First-principles data

Formula & Symmetry & System & Method & Remark & Result & measured \\
\hline
LaYAl$_{2}$O$_{6}$ & R32 & neutral Y antisite on the Al site, calculated in a cell of 40 atoms & HSE06@PBE & doubtful & theoretical largest gap near E$_{F}$ 7.000 eV; theoretical E$_{LUMO}$ − E$_{HOMO}$ 7.000 eV & - \\
NbMoN$_{2}$ & P6$_{3}$/mmc & (11$\bar{2}$0) surface plane, film 5.8 angstroms in thickness & PBE & - & average nearest-neighbor distance 2.064 angstrom; film thickness measured between the outermost atomic centers 4.274 angstrom; shortest nearest-neighbor distance 2.044 angstrom & - \\
ScAl$_{3}$C$_{3}$ & P6$_{3}$/mmc & neutral vacant Al site (3-fold site), 42-atom host supercell, chemical potentials taken from the elemental phases & PBE & doubtful: it includes the strain energy of another functional's geometry & formation energy 5.5 eV & - \\
Pt$_{3}$Au$_{2}$Cu & - & (100)-oriented slab, ca. 9 Å thick, in the ordered crystal's own setting, outermost Au sites occupied by Ag & revPBE & doubtful & electronic density of states near the Fermi level (within about 0.2 eV) 0.610 states/eV per atom & - \\
BaCaTiNbO$_{6}$ & P4mm & - & MACE-MPA-0 (machine-learned potential) & doubtful: the cell and its end members may not have kept one structure & ΔE$_{mix}$ vs. P4/mmm Ba$_{2}$TiNbO$_{6}$ and P4/mmm Ca$_{2}$TiNbO$_{6}$ -3.140 meV/atom & - \\
ε-Ag$_{3}$Sn & - & - & r2SCAN & - & electronic density of states near the Fermi level (within about 0.4 eV) 0.255 states/eV per atom & - \\
ZnSnO$_{3}$ & C2/m & (001) surface plane, film 15.1 angstroms in thickness & PBEsol & - & average nearest-neighbor distance 1.968 angstrom; film thickness measured between the outermost atomic centers 14.34 angstrom; shortest nearest-neighbor distance 1.872 angstrom & - \\
Y$_{2}$O$_{3}$ & - & (100)-oriented slab, ~11 Å thick, outermost O replaced by Se & HSE06@PBE & - & theoretical band-gap energy 2.4 eV & - \\
TaNbRu$_{6}$ & C2/m & - & LDA & - & electronic density of states near the Fermi level (within about 0.4 eV) 1.001 states/eV per atom & - \\
MnP-type NiSi & Pnma & - & MACE-MPA-0 (machine-learned potential) & - & formation energy from the elements -0.5 eV per atom & formation enthalpy -89.6 kJ/mol (298 K) \\
LiFeP & P4/nmm & (100) surface, 7.3 Å film & PBEsol & doubtful & average nearest-neighbor distance 2.308 angstrom; film thickness measured between the outermost atomic centers 5.533 angstrom; shortest nearest-neighbor distance 2.129 angstrom & - \\
Pt$_{3}$PdSi$_{4}$ & Pm & neutral vacant Si site (site 2 of 4), calculated in a cell of 32 atoms & PBEsol & - & average outward displacement of the defect's nearest neighbors -0.008 angstrom; max. displacement of host atoms 0.158 angstrom & - \\
Fe$_{2}$TeSO$_{8}$F$_{2}$ & C2 & Mg replacing Fe, 1/4 substitution & r²SCAN+rVV10 & doubtful: it includes the strain energy of another functional's geometry & substitution energy E$_{sub}$ -1.6 eV & - \\
NaBiCl4 & C2/m & - & HSEsol & - & theoretical band-gap energy 3.5 eV & - \\
monoclinic ordered CdSe₀.₁S₀.₁Te₀.₈ & Pm, no. 6 & - & PBE & doubtful: it includes the strain energy of another functional's geometry & formation energy from the elements -0.6 eV per atom & - \\
Fe2O3 & R-3c & - & PBEsol & - & formation energy from the elements -1.3 eV per atom & Fe2O3 (trigonal, R-3c): formation enthalpy -824 kJ/mol \\
LiNiP2O7 & C2 & neutral O vacancy (site 2 of 4), 33-atom cell, from the pure elements & PBEsol & - & formation energy 1.3 eV & - \\
Hg$_{2}$Zn$_{3}$S$_{5}$ & R3m & (11$\bar{2}$0) surface plane, film 7.8 angstroms in thickness & r2SCAN & - & theoretical direct band gap 1.831 eV & - \\
gamma-Y$_{2}$Si$_{2}$O$_{7}$ & - & (010) surface plane, film 16.2 angstroms in thickness & rev-vdW-DF2 & doubtful: it includes the strain energy of another functional's geometry & γ$_{surf}$ 1.2 J/m2 & - \\
α-quartz SiO$_{2}$ & P3$_{1}$21 & (0001) surface plane, film 9.1 angstroms in thickness & PBE & - & electron affinity χ 4.2 eV & SiO2 (phase not stated): electron affinity 0.9 eV \\
Ge$_{2}$N$_{2}$O & Cmc2$_{1}$ & (010) surface plane, film 5.8 angstroms in thickness & PBE & - & E$_{vac}$ − E$_{VBM}$ 6.4 eV & - \\
WHfS$_{2}$Te$_{2}$ & P$\bar{6}$m2 & - & rev-vdW-DF2 & - & lattice parameter a 3.522 angstrom; lattice constant c 13.07 angstrom & - \\
In$_{3}$Ga$_{4}$AlP$_{8}$ & Pm & Zn replacing Ga (site 2 of 4), 1/8 substitution & SevenNet-0 (machine-learned potential) & - & substitution energy E$_{sub}$ 0.4 eV & - \\
CaMg2Sb2 & P-3m1 & (0001) surface, 22.4 Å film & PBEsol & - & E$_{vac}$ − E$_{VBM}$ 3.9 eV & - \\